Calculated properties

| Formula | Method | Remark | Energy of reaction with all species adsorbed separately [eV] |
|---|---|---|---|
| the reaction CH3C(C)CH* → CH2C(C)CH* + H* on Ru(10-15) | optB88-vdW//rev-vdW-DF2 | not checked against measurements | 0.32 |
| CH₂* → CH* + H* on Mo(110) | optB88-vdW//rev-vdW-DF2 | not checked against measurements | -0.77 |